According to r²SCAN, Zr3TiAu4Al4 in C2/m has a density of 9.419 g/cm³, a mean distance to the nearest neighbour of 2.687 Å, a lattice constant a of 14.69 Å, a lattice constant b of 4.449 Å, a lattice constant c of 7.712 Å and a β of the conventional cell of 121.6 °.

At the r²SCAN level, half-Heusler TiPtGe in F-43m (+1.5% biaxial strain in the (110) plane) shows a density of 9.787 g/cm³, a mean distance to the nearest neighbour of 2.578 Å, a shortest distance from Ge to its first shell of neighbours of 2.580 Å, a longest distance from Ge to its first shell of neighbours of 2.603 Å and a strain normal to the (110) plane of -1.292 %.

At the HSE06 level, Ca2ScNbO6 in Fm-3m shows a density of 4.079 g/cm³, a mean distance to the nearest neighbour of 2.137 Å, a lattice constant a of 7.996 Å and a mean distance from the Ca site to its 12 nearest neighbours of 2.828 Å.

According to r²SCAN, Ga2PBi in P-4m2 has a density of 6.152 g/cm³, a mean distance to the nearest neighbour of 2.500 Å, a lattice constant a of 4.150 Å, a lattice constant c of 5.946 Å and a mean distance from the Bi site to its 4 nearest neighbours of 2.673 Å.

According to r²SCAN, SrCaCd in P4/nmm has a density of 3.533 g/cm³, a mean distance to the nearest neighbour of 3.378 Å, a lattice constant a of 5.042 Å, a lattice constant c of 8.878 Å and a mean distance from the Cd site to its 9 nearest neighbours of 3.517 Å.

At the r²SCAN level, ordered Mg0.25Zn0.25Cd0.5Te0.5Se0.5 in Cm shows a density of 5.070 g/cm³, a mean distance to the nearest neighbour of 2.599 Å, a lattice constant a of 14.63 Å, a lattice constant b of 4.368 Å, a lattice constant c of 7.581 Å and a β of the conventional cell of 100.2 °.

According to r²SCAN, In3Al2N5 in I-4m2 has a density of 5.839 g/cm³, a mean distance to the nearest neighbour of 2.035 Å, a lattice constant a of 3.348 Å, a lattice constant c of 23.77 Å and a mean distance from the N site to its 4 nearest neighbours of 2.058 Å.

At the PBEsol level, ordered HfPtSTe2.5Se0.5 in Cm shows a density of 8.774 g/cm³, a mean distance to the nearest neighbour of 2.569 Å, a lattice constant a of 12.23 Å, a lattice constant b of 7.511 Å, a lattice constant c of 8.754 Å and a β of the conventional cell of 134.0 °.

According to r²SCAN, Ti6CN5 in R32 has a density of 5.157 g/cm³, a mean distance to the nearest neighbour of 2.150 Å, a lattice constant a of 5.042 Å, a lattice constant c of 16.20 Å and a mean distance from the Ti site to its 6 nearest neighbours of 2.156 Å.

According to r²SCAN, ZnSiAs2 in Pna21 has a density of 4.701 g/cm³, a mean distance to the nearest neighbour of 2.375 Å, a lattice constant a of 6.741 Å, a lattice constant b of 7.886 Å, a lattice constant c of 6.466 Å and a mean distance from the As site to its 2 nearest neighbours of 2.363 Å. In experiments on ZnSiAs2 (I-42d), the density is 4.69 g/cm³ (298 K, pycnometry).

At the r²SCAN level, LiBeZrAu in F-43m shows a density of 8.265 g/cm³, a mean distance to the nearest neighbour of 2.707 Å, a lattice constant a of 6.252 Å and a mean distance from the Be site to its 8 nearest neighbours of 2.707 Å.

According to r²SCAN, CuIn4Sb4S in R3m has a density of 5.487 g/cm³, a mean distance to the nearest neighbour of 2.679 Å, a lattice constant a of 4.487 Å, a lattice constant c of 54.26 Å and a mean distance from the Cu site to its 4 nearest neighbours of 2.599 Å.

According to r²SCAN, Rh3CoGa2 in P2/m has a density of 10.58 g/cm³, a mean distance to the nearest neighbour of 2.557 Å, a lattice constant a of 4.198 Å, a lattice constant b of 2.983 Å, a lattice constant c of 6.696 Å and a β of the conventional cell of 108.3 °.

At the r²SCAN level, stannite Ag2CdGeSe4 shows a density of 5.623 g/cm³, a mean distance to the nearest neighbour of 2.487 Å, a lattice constant a of 5.898 Å, a lattice constant c of 12.17 Å and a mean distance from the Ge site to its 4 nearest neighbours of 2.388 Å.

At the r²SCAN level, ordered AgGa0.5In0.5O2 in P-3m1 shows a density of 7.200 g/cm³, a mean distance to the nearest neighbour of 2.079 Å, a lattice constant a of 3.134 Å, a lattice constant c of 12.59 Å and a mean distance from the In site to its 6 nearest neighbours of 2.147 Å.

According to HSE06, MgHg2Pb2S5 in Imm2 has a density of 5.781 g/cm³, a mean distance to the nearest neighbour of 2.622 Å, a lattice constant a of 4.271 Å, a lattice constant b of 4.278 Å, a lattice constant c of 31.45 Å and a mean distance from the Pb site to its 4 nearest neighbours of 2.834 Å.

At the r²SCAN level, HfO2 in C2/m shows a density of 8.138 g/cm³, a mean distance to the nearest neighbour of 1.984 Å, a lattice constant a of 13.08 Å, a lattice constant b of 3.950 Å, a lattice constant c of 6.961 Å and a β of the conventional cell of 107.1 °. When HfO2 (phase not stated) is measured, the density is 10.1 g/cm³.

At the HSE06 level, BaIn2Te2Se2 in C2 shows a density of 5.256 g/cm³, a mean distance to the nearest neighbour of 2.794 Å, a lattice constant a of 10.61 Å, a lattice constant b of 8.438 Å, a lattice constant c of 6.942 Å and a β of the conventional cell of 127.5 °.

At the r²SCAN level, Mo4InB2P in P-6m2 shows a density of 8.210 g/cm³, a mean distance to the nearest neighbour of 2.309 Å, a lattice constant a of 3.189 Å, a lattice constant c of 12.66 Å and a mean distance from the Mo site to its first shell of neighbours of 2.279 Å.

According to r²SCAN, Ga5N2AsSb2 in Cm has a density of 5.956 g/cm³, a mean distance to the nearest neighbour of 2.151 Å, a lattice constant a of 12.69 Å, a lattice constant b of 3.771 Å, a lattice constant c of 9.359 Å and a β of the conventional cell of 120.1 °.

According to r²SCAN, TlInPBi in Cc has a density of 7.128 g/cm³, a mean distance to the nearest neighbour of 2.681 Å, a lattice constant a of 9.086 Å, a lattice constant b of 9.078 Å, a lattice constant c of 7.764 Å and a β of the conventional cell of 125.5 °.

At the r²SCAN level, HgHfPd in P4/nmm shows a density of 13.87 g/cm³, a mean distance to the nearest neighbour of 2.839 Å and a lattice constant a of 3.400 Å.

At the r2SCAN+D3(BJ) level, TiReSSe3 in P3m1 shows a density of 6.867 g/cm³, a mean distance to the nearest neighbour of 2.490 Å, a lattice constant a of 3.386 Å, a lattice constant c of 12.25 Å and a mean distance from the Re site to its 6 nearest neighbours of 2.512 Å.

According to r²SCAN, K2PbBiSb in Ima2 has a density of 4.761 g/cm³, a mean distance to the nearest neighbour of 3.225 Å, a lattice constant a of 7.724 Å, a lattice constant b of 14.62 Å, a lattice constant c of 7.610 Å and a mean distance from Sb to its 2 nearest neighbours of 2.945 Å.

At the r²SCAN level, Li5Cd4 in P-3m1 shows a density of 4.849 g/cm³, a mean distance to the nearest neighbour of 2.837 Å, a lattice constant a of 4.712 Å, a lattice constant c of 8.627 Å and a mean distance from the Cd site to its 14 nearest neighbours of 3.071 Å.

According to r²SCAN, BaMg4Ga2Pb in P4/mmm has a density of 4.625 g/cm³, a mean distance to the nearest neighbour of 2.877 Å, a lattice constant a of 4.757 Å, a lattice constant c of 9.220 Å and a mean distance from the Pb site to its 8 nearest neighbours of 2.958 Å.

At the HSE06 level, ordered LiGa0.5Al0.5O2 in I-4 shows a density of 3.479 g/cm³, a mean distance to the nearest neighbour of 1.832 Å, a lattice constant a of 4.431 Å, a lattice constant c of 8.489 Å and a mean distance from the Li site to its 4 nearest neighbours of 1.985 Å.

According to r²SCAN, CuInS2 in C2/m has a density of 4.421 g/cm³, a mean distance to the nearest neighbour of 2.246 Å and a mean distance from S to its nearest neighbour of 2.117 Å. Measurements on CuInS2 (chalcopyrite, I-42d) find a density of 4.75 g/cm³.

At the r²SCAN level, Sc2CSb in P63/mmc shows a density of 5.158 g/cm³, a mean distance to the nearest neighbour of 2.500 Å, a lattice constant a of 3.420 Å, a lattice constant c of 14.22 Å and a mean distance from the Sc site to its 3 nearest neighbours of 2.308 Å.

According to PBEsol, Y2NBi in P4/nmm has a density of 7.338 g/cm³, a mean distance to the nearest neighbour of 2.478 Å, a lattice constant a of 4.508 Å, a lattice constant c of 8.925 Å and a mean distance from the Y site to its first shell of neighbours of 2.321 Å.

At the PBEsol level, NaTlFe2Te4 in C2 shows a density of 6.234 g/cm³, a mean distance to the nearest neighbour of 2.680 Å, a lattice constant a of 7.434 Å, a lattice constant b of 11.95 Å, a lattice constant c of 5.620 Å and a β of the conventional cell of 115.0 °.

At the r²SCAN level, CaRhP in P63/mmc shows a density of 4.943 g/cm³, a mean distance to the nearest neighbour of 2.567 Å, a lattice constant a of 3.948 Å, a lattice constant c of 8.661 Å and a mean distance from the Rh site to its 3 nearest neighbours of 2.279 Å.